DFT (PBEsol) run on Nb (Im3̄m), in shear on (123) along [11-1], other stresses relaxed finished: true shear stress (at 1.4% shear strain) = 0.52 GPa, true shear stress (at 3.5% shear strain) = 1.05 GPa, true shear stress (at 5.2% shear strain) = 1.58 GPa, true shear stress (at 7% shear strain) = 2.29 GPa, true shear stress (at 10.5% shear strain) = 3.81 GPa, true shear stress (at 14% shear strain) = 5.62 GPa
DFT (PBEsol) run on SiO2 (P3121), α-quartz structure, in shear on (0001) along [-12-10], other stresses relaxed (remark: the indices depend on the axes' setting, which may be turned 180° about c from the usual one) finished: true shear stress (at 1.4% shear strain) = 0.62 GPa, true shear stress (at 3.5% shear strain) = 1.54 GPa, true shear stress (at 7% shear strain) = 3.00 GPa, true shear stress (at 10.5% shear strain) = 4.64 GPa
RPBE run on Si (Fd-3m), ordered alloy with As on 1 of 8 Si sites, neutral Si7As cell of symmetry P-43m, in shear on (111) along [11-2], other stresses relaxed finished: true shear stress (at 42% shear strain) = 6.19 GPa
RPBE run on Ta (Im3̄m), in shear on (110) along [1-11], other stresses relaxed finished: true shear stress (at 17.5% shear strain) = 6.26 GPa, true shear stress (at 21% shear strain) = 7.02 GPa, true shear stress (at 22% shear strain) = 7.06 GPa, true shear stress (at 22.8% shear strain) = 7.04 GPa, true shear stress (at 23.6% shear strain) = 6.93 GPa, true shear stress (at 24.5% shear strain) = 6.68 GPa
RPBE run on Cu (Fm3̄m), in shear on (001) along [110], other stresses relaxed (remark: past the first instability in r2SCAN) finished: true shear stress (at 17.5% shear strain) = 7.90 GPa, true shear stress (at 21% shear strain) = 8.16 GPa, true shear stress (at 22.8% shear strain) = 8.21 GPa, true shear stress (at 24.5% shear strain) = 8.17 GPa, true shear stress (at 28% shear strain) = 7.89 GPa
r2SCAN meta-GGA run on MoSi₂ (I4/mmm), C11b structure, in shear on (013) along [100], other stresses relaxed finished: true shear stress (at 1.4% shear strain) = 2.93 GPa, true shear stress (at 3.5% shear strain) = 7.28 GPa, true shear stress (at 7% shear strain) = 14.2 GPa, true shear stress (at 10.5% shear strain) = 20.5 GPa, true shear stress (at 14% shear strain) = 25.8 GPa, true shear stress (at 17.5% shear strain) = 29.4 GPa
DFT (PBEsol) run on SiC (P6₃mc), 4H polytype, in shear on (0001) along [1-100], other stresses relaxed finished: true shear stress (at 1.4% shear strain) = 2.20 GPa, true shear stress (at 3.5% shear strain) = 5.46 GPa, true shear stress (at 7% shear strain) = 10.7 GPa, true shear stress (at 10.5% shear strain) = 15.6 GPa, true shear stress (at 14% shear strain) = 19.9 GPa, true shear stress (at 17.5% shear strain) = 23.5 GPa
r2SCAN meta-GGA run on Ga₂O₃ (C2/m), β-gallia-type structure, axes b < c < a, β = 104°, in shear on (001) along [010], other stresses relaxed finished: true shear stress (at 1.4% shear strain) = 0.72 GPa, true shear stress (at 3.5% shear strain) = 1.76 GPa, true shear stress (at 7% shear strain) = 3.26 GPa, true shear stress (at 8.8% shear strain) = 3.76 GPa, true shear stress (at 9.4% shear strain) = 3.84 GPa, true shear stress (at 10.5% shear strain) = 3.69 GPa
DFT (PBEsol) run on C (Fd3̄m), periodically ordered alloy containing 1 N_C per 16 C lattice sites, neutral C15N cell of symmetry R3m, in shear on (111) along [11-2], other stresses relaxed (remark: may be of another magnetic state; the cell distorts with no load, and only one orientation of that was followed) finished: true shear stress (at 1.4% shear strain) = 5.59 GPa, true shear stress (at 3.5% shear strain) = 13.6 GPa, true shear stress (at 5.2% shear strain) = 19.7 GPa, true shear stress (at 6.1% shear strain) = 22.5 GPa, true shear stress (at 7% shear strain) = 25.2 GPa, true shear stress (at 7.9% shear strain) = 27.4 GPa
RPBE run on SrTiO₃ (Pm3̄m), cubic perovskite structure, in shear on (110) along [001], other stresses relaxed (remark: in r2SCAN the structure is unstable, or nearly so, even before it's strained) finished: true shear stress (at 1.4% shear strain) = 1.48 GPa, true shear stress (at 3.5% shear strain) = 3.71 GPa, true shear stress (at 7% shear strain) = 7.41 GPa, true shear stress (at 10.5% shear strain) = 11.1 GPa, true shear stress (at 14% shear strain) = 14.8 GPa, true shear stress (at 17.5% shear strain) = 18.3 GPa
r2SCAN meta-GGA run on ZnO (P6₃mc), wurtzite structure, in shear on (11-22) along [11-2-3], other stresses relaxed finished: true shear stress (at 1.4% shear strain) = 0.70 GPa, true shear stress (at 3.5% shear strain) = 1.68 GPa, true shear stress (at 7% shear strain) = 3.22 GPa, true shear stress (at 10.5% shear strain) = 4.53 GPa, true shear stress (at 14% shear strain) = 5.51 GPa, true shear stress (at 15.9% shear strain) = 5.69 GPa
DFT (PBEsol) run on InP (F4̄3m), in shear on (111) along [1-10], other stresses relaxed finished: true shear stress (at 1.4% shear strain) = 0.35 GPa, true shear stress (at 3.5% shear strain) = 0.88 GPa, true shear stress (at 7% shear strain) = 1.72 GPa, true shear stress (at 10.5% shear strain) = 2.49 GPa, true shear stress (at 14% shear strain) = 3.17 GPa, true shear stress (at 17.5% shear strain) = 3.74 GPa
DFT (PBEsol) run on GaN (P6₃mc), periodically ordered alloy containing 1 Al_Ga per 2 Ga lattice sites, wurtzite structure, neutral GaAlN2 cell of symmetry P3m1, Al fills whole (0001) planes, in shear on (10-10) along [-12-10], other stresses relaxed finished: true shear stress (at 1.4% shear strain) = 1.60 GPa, true shear stress (at 3.5% shear strain) = 3.97 GPa, true shear stress (at 7% shear strain) = 7.74 GPa, true shear stress (at 10.5% shear strain) = 11.1 GPa, true shear stress (at 14% shear strain) = 14.0 GPa, true shear stress (at 17.5% shear strain) = 16.2 GPa
r2SCAN meta-GGA run on Ir (Fm3̄m), in shear on (001) along [110], other stresses relaxed (remark: past the first instability in r2SCAN) finished: true shear stress (at 10.5% shear strain) = 25.8 GPa, true shear stress (at 14% shear strain) = 31.0 GPa, true shear stress (at 17.5% shear strain) = 33.0 GPa, true shear stress (at 21% shear strain) = 32.1 GPa
RPBE run on AlN (P6₃mc), wurtzite structure, in shear on (10-10) along [0001], other stresses relaxed finished: true shear stress (at 21% shear strain) = 21.4 GPa, true shear stress (at 24.5% shear strain) = 24.1 GPa
r2SCAN meta-GGA run on Pt (Fm3̄m), in shear on (111) along [-1-12], other stresses relaxed (remark: a lower, probably false magnetic state was set aside; sensitive to the electronic smearing; past the first instability in r2SCAN) finished: true shear stress (at 7% shear strain) = 3.06 GPa, true shear stress (at 10.5% shear strain) = 3.68 GPa, true shear stress (at 12.2% shear strain) = 3.91 GPa, true shear stress (at 14% shear strain) = 4.05 GPa, true shear stress (at 15.8% shear strain) = 4.01 GPa, true shear stress (at 17.5% shear strain) = 3.82 GPa
r2SCAN meta-GGA run on NbN (Fm3̄m), in shear on (110) along [1-10], other stresses relaxed (remark: in r2SCAN the structure is unstable, or nearly so, even before it's strained) finished: true shear stress (at 1.4% shear strain) = 3.84 GPa, true shear stress (at 3.5% shear strain) = 9.02 GPa, true shear stress (at 7% shear strain) = 16.7 GPa, true shear stress (at 10.5% shear strain) = 22.3 GPa, true shear stress (at 14% shear strain) = 25.1 GPa, true shear stress (at 17.5% shear strain) = 25.7 GPa
DFT (PBEsol) run on Al₂O₃ (R3̄c), corundum-type structure, in shear on (11-20) along [1-100], other stresses relaxed (remark: past the first instability in r2SCAN) finished: true shear stress (at 17.5% shear strain) = 19.4 GPa, true shear stress (at 19.2% shear strain) = 19.3 GPa, true shear stress (at 21% shear strain) = 18.6 GPa
r2SCAN meta-GGA run on W (Im3̄m), in shear on (110) along [1-10], other stresses relaxed finished: true shear stress (at 1.4% shear strain) = 2.56 GPa, true shear stress (at 3.5% shear strain) = 6.27 GPa, true shear stress (at 7% shear strain) = 11.8 GPa, true shear stress (at 10.5% shear strain) = 16.8 GPa, true shear stress (at 14% shear strain) = 20.1 GPa, true shear stress (at 15.8% shear strain) = 20.6 GPa
DFT (PBEsol) run on Ru (P63/mmc), in shear on (10-10) along [0001], other stresses relaxed finished: true shear stress (at 14% shear strain) = 19.8 GPa, true shear stress (at 14.9% shear strain) = 19.2 GPa, true shear stress (at 15.8% shear strain) = 17.6 GPa, true shear stress (at 17.5% shear strain) = 10.8 GPa
RPBE run on ZrB2 (P6/mmm), AlB2-type structure, in shear on (0001) along [2-1-10], other stresses relaxed finished: true shear stress (at 21% shear strain) = 37.4 GPa
RPBE run on HfN (Fm3̄m), in shear on (001) along [110], other stresses relaxed finished: true shear stress (at 21% shear strain) = 24.3 GPa, true shear stress (at 24.5% shear strain) = 26.3 GPa, true shear stress (at 28% shear strain) = 26.7 GPa, true shear stress (at 29.8% shear strain) = 26.2 GPa, true shear stress (at 31.5% shear strain) = 24.4 GPa
RPBE run on NiAl (Pm-3m), in shear on (112) along [-1-11], other stresses relaxed finished: true shear stress (at 21% shear strain) = 5.18 GPa, true shear stress (at 24.5% shear strain) = 5.78 GPa, true shear stress (at 28% shear strain) = 6.25 GPa, true shear stress (at 31.5% shear strain) = 6.81 GPa, true shear stress (at 35% shear strain) = 7.06 GPa, true shear stress (at 38.5% shear strain) = 7.34 GPa
r2SCAN meta-GGA run on Mo (Im3̄m), under a constant hydrostatic pressure of 8 GPa, in shear on (112) along [-1-11], other stresses relaxed, stress and strain counted from the hydrostatic state finished: true shear stress (at 1.4% shear strain) = 2.07 GPa, true shear stress (at 3.5% shear strain) = 5.20 GPa, true shear stress (at 7% shear strain) = 9.98 GPa, true shear stress (at 10.5% shear strain) = 14.0 GPa, true shear stress (at 14% shear strain) = 16.7 GPa, true shear stress (at 17.5% shear strain) = 17.7 GPa
RPBE run on GaAs (F4̄3m), periodically ordered alloy containing 1 Sb_As per 8 As lattice sites, neutral Ga8As7Sb cell of symmetry F-43m, in shear on (111) along [11-2], other stresses relaxed finished: true shear stress (at 21% shear strain) = 4.32 GPa, true shear stress (at 24.5% shear strain) = 4.61 GPa, true shear stress (at 28% shear strain) = 4.79 GPa, true shear stress (at 29.8% shear strain) = 4.80 GPa, true shear stress (at 31.5% shear strain) = 4.79 GPa, true shear stress (at 35% shear strain) = 4.64 GPa
DFT (PBEsol) run on La₂O₃ (P3̄m1), A-type structure, in shear on (0001) along [-12-10], other stresses relaxed (remark: the indices depend on the axes' setting, which may be turned 180° about c from the usual one) finished: true shear stress (at 21% shear strain) = 4.95 GPa, true shear stress (at 24.5% shear strain) = 4.86 GPa
r2SCAN meta-GGA run on Pd (Fm-3m), in shear on (111) along [1-10], other stresses relaxed (remark: a lower, probably false magnetic state was set aside) finished: true shear stress (at 1.4% shear strain) = 0.39 GPa, true shear stress (at 3.5% shear strain) = 0.89 GPa, true shear stress (at 7% shear strain) = 1.28 GPa, true shear stress (at 7.9% shear strain) = 1.32 GPa, true shear stress (at 8.8% shear strain) = 1.37 GPa, true shear stress (at 10.5% shear strain) = 1.50 GPa
RPBE run on Rh (Fm3̄m), in shear on (111) along [-1-12], other stresses relaxed finished: true shear stress (at 1.4% shear strain) = 1.80 GPa, true shear stress (at 3.5% shear strain) = 4.56 GPa, true shear stress (at 7% shear strain) = 9.10 GPa, true shear stress (at 10.5% shear strain) = 13.2 GPa, true shear stress (at 14% shear strain) = 16.3 GPa, true shear stress (at 17.5% shear strain) = 17.9 GPa
DFT (PBEsol) run on TiN (Fm-3m), under a constant hydrostatic tension of 2 GPa, in shear on (110) along [1-10], other stresses relaxed, stress and strain counted from the hydrostatic state finished: true shear stress (at 1.4% shear strain) = 3.59 GPa, true shear stress (at 3.5% shear strain) = 8.72 GPa, true shear stress (at 7% shear strain) = 16.6 GPa, true shear stress (at 10.5% shear strain) = 23.6 GPa
r2SCAN meta-GGA run on NiSi (Pnma), MnP-type structure, axes b < a < c, in shear on (010) along [100], other stresses relaxed (remark: not well converged with the k-mesh, so an early peak may not be real) finished: true shear stress (at 1.4% shear strain) = 1.96 GPa, true shear stress (at 3.5% shear strain) = 4.85 GPa, true shear stress (at 7% shear strain) = 9.32 GPa, true shear stress (at 10.5% shear strain) = 13.2 GPa, true shear stress (at 14% shear strain) = 15.7 GPa, true shear stress (at 15.2% shear strain) = 16.1 GPa
DFT (PBEsol) run on RuAl (Pm3̄m), in shear on (123) along [11-1], other stresses relaxed (remark: past the first instability in r2SCAN) finished: true shear stress (at 21% shear strain) = 18.9 GPa, true shear stress (at 24.5% shear strain) = 19.9 GPa, true shear stress (at 25.8% shear strain) = 20.0 GPa, true shear stress (at 28% shear strain) = 19.8 GPa, true shear stress (at 31.5% shear strain) = 18.5 GPa
DFT (PBEsol) run on Ge (Fd3̄m), periodically ordered alloy containing 1 Si_Ge per 8 Ge lattice sites, neutral Ge7Si cell of symmetry P-43m, in shear on (111) along [11-2], other stresses relaxed finished: true shear stress (at 21% shear strain) = 4.92 GPa, true shear stress (at 24.5% shear strain) = 4.97 GPa, true shear stress (at 28% shear strain) = 4.96 GPa, true shear stress (at 31.5% shear strain) = 4.72 GPa